Calculated properties

| crystal | space group | system | method | result |
|---|---|---|---|---|
| double perovskite NbCrSr2O6(111) | - | terminated by half a plane of Cr over SrO3 | r2SCAN+U | outward relaxation of surface Cr atoms relative to the slab center -0.34 angstrom |
| AgCuS | Pnma | (110) surface, ending in Ag over Cu2S2 | r2SCAN | outward relaxation of surface Ag atoms relative to the slab center -0.50 angstrom |
| In2Ag4Ca3(20-1) | C2/m | terminated by CaAg over Ag | r2SCAN | outward relaxation of surface Ca atoms relative to the slab center -0.23 angstrom; outward relaxation of surface Ag atoms relative to the slab center -0.50 angstrom |
| Mg7Cu2O9(023) | P-1 | terminated by Mg7Cu2O9 over Mg7Cu2O9 | r2SCAN | outward relaxation of surface Mg atoms relative to the slab center -0.02 angstrom; outward relaxation of surface O atoms relative to the slab center 0.05 angstrom; outward relaxation of surface Cu atoms relative to the slab center 0.11 angstrom |
| SnLa2S5(010) | Pbam | terminated by half a plane of SnS over S | r2SCAN | outward relaxation of surface Sn atoms relative to the slab center -0.35 angstrom; outward relaxation of surface S atoms relative to the slab center 0.13 angstrom |
| norsethite BaMgC2O6(0001) | R-3m | terminated by half a plane of Ba over CO3 | r2SCAN | outward relaxation of surface Ba atoms relative to the slab center -0.54 angstrom |
| Ta5Sb4(110) | I4/m | terminated by Sb over Ta | r2SCAN | outward relaxation of surface Sb atoms relative to the slab center 0.05 angstrom |
| SnIn2Te(001) | I-42d | terminated by half a plane of In over SnTe | r2SCAN+rVV10 | outward relaxation of surface In atoms relative to the slab center -1.14 angstrom |
| HfSc2N2(01-12) | R-3m | terminated by Sc over N | r2SCAN | outward relaxation of surface Sc atoms relative to the slab center -0.11 angstrom |
| Na2TeO3(011) | P21/c | terminated by O over Te | r2SCAN | outward relaxation of surface O atoms relative to the slab center -0.11 angstrom |
| Bi2BaS4(100) | Cmcm | terminated by Bi2BaS4 over Bi2BaS4 | r2SCAN+rVV10 | outward relaxation of surface Ba atoms relative to the slab center 0.24 angstrom; outward relaxation of surface Bi atoms relative to the slab center -0.19 angstrom |
| Pd2Y7Se2(100) | Imm2 | terminated by Pd2Y7Se2 over Pd2Y7Se2 | r2SCAN | outward relaxation of surface Pd atoms relative to the slab center -0.20 angstrom |
| AlCr3(110) | Pm-3n | terminated by half a plane of Al over 2 Cr | r2SCAN | outward relaxation of surface Al atoms relative to the slab center -0.06 angstrom |
| Pt3Ge(001) | I4/mcm | terminated by half a plane of Pt over PtGe | r2SCAN | outward relaxation of surface Pt atoms relative to the slab center -0.43 angstrom |
| PuMoB4 | Pbam | (100) surface, ending in B over PuMoB2 | r2SCAN | outward relaxation of surface B atoms relative to the slab center -0.47 angstrom |
| Ti(10-10) | P6/mmm | terminated by half a plane of Ti over Ti | r2SCAN | outward relaxation of surface Ti atoms relative to the slab center -0.33 angstrom |
| PdNb2Se6(20-1) | C2/m | terminated by Se over 2 Se | r2SCAN+rVV10 | outward relaxation of surface Se atoms relative to the slab center 0.01 angstrom |
| SnRhZr(10-10) | P-62m | terminated by Zr over Rh | r2SCAN | outward relaxation of surface Zr atoms relative to the slab center -0.24 angstrom |
| Ruddlesden–Popper Ti3La2Li2O10(103) | - | terminated by half a plane of TiO over O | r2SCAN | outward relaxation of surface Ti atoms relative to the slab center 0.01 angstrom; outward relaxation of surface O atoms relative to the slab center 0.46 angstrom |
| GdIr2 | Fd-3m | (100) surface, ending in half a plane of Ir over Gd | r2SCAN | outward relaxation of surface Ir atoms relative to the slab center -0.21 angstrom |
| CuSbOSe(110) | Aem2 | terminated by Sb over Se | r2SCAN | outward relaxation of surface Sb atoms relative to the slab center -0.65 angstrom |
| CrYbO3(100) | Pnma | terminated by 2 O over Yb | r2SCAN | outward relaxation of surface O atoms relative to the slab center -0.22 angstrom |
| ordered HgSe0.5S0.5(101) | I-42d | terminated by half a plane of Hg over Se | r2SCAN+rVV10 | outward relaxation of surface Hg atoms relative to the slab center -1.10 angstrom |
| DyNiBi | F-43m | (110) surface, ending in DyNiBi over DyNiBi | r2SCAN | outward relaxation of surface Dy atoms relative to the slab center -0.09 angstrom; outward relaxation of surface Ni atoms relative to the slab center -0.22 angstrom; outward relaxation of surface Bi atoms relative to the slab center 0.18 angstrom |
| AgGeSeS2(20-1) | C2/m | terminated by Se over Ag | r2SCAN+rVV10 | outward relaxation of surface Se atoms relative to the slab center -0.09 angstrom |
| FeRuO4 | P21/c | (001) surface, ending in O over O and FeRu | r2SCAN | outward relaxation of surface O atoms relative to the slab center -0.05 angstrom |
| Mn4YLaGe4(101) | P4/mmm | terminated by 2 Ge over 2 Mn | r2SCAN | outward relaxation of surface Ge atoms relative to the slab center -0.08 angstrom |
| zeta′-GaAg2(10-10) | - | terminated by half a plane of GaAg2 over Ag | r2SCAN | outward relaxation of surface Ga atoms relative to the slab center -0.09 angstrom |
| CaGaO(BO3) | Ccc2 | (110) surface, ending in Ca over O and B | r2SCAN | outward relaxation of surface Ca atoms relative to the slab center -0.36 angstrom |
| Ni4PrB(10-11) | P6/mmm | terminated by half a plane of Pr over Ni | r2SCAN | outward relaxation of surface Pr atoms relative to the slab center 0.10 angstrom |
| BiSnK2(100) | Pbcm | terminated by Sn over K | r2SCAN+rVV10 | outward relaxation of surface Sn atoms relative to the slab center -0.03 angstrom |
| FeBF5(110) | C2/c | terminated by F over BF | r2SCAN+U | outward relaxation of surface F atoms relative to the slab center -0.10 angstrom |